Simulation summary

An O atom (bonded to 2 In, 1 Ga and 1 Zn at 1.86 to 2.33 Å) in amorphous InGaZnO4 (a-InGaZnO4) (defect-free, quenched sample 2) was studied in HSE06 on r2SCAN geometries (remark: such values missed their lab check; a learned potential made the glass), where its quadrupole coupling C_Q of ¹⁷O equals 1.83 MHz.